Compound, Case, Method, Remark, NQCC C_Q for ¹⁷O [MHz]
low-density a-InGaZnO4 model with ρ = 5.53 g·cm⁻³, "O atom (bonded to 1 In, 1 Ga and 2 Zn; to 1 In, 1 Ga and 1 Zn without the defect; 3.92 Å from the defect) at an O vacancy (charge 0; the missing O was bonded to 3 In and 1 Ga; nearest metals In at 2.2 Å, Ga at 2.2 Å, In at 2.4 Å, In at 2.8 Å and In at 3.0 Å)", LAK on r2SCAN geometries, such values missed their lab check; a learned potential made the glass, 4.44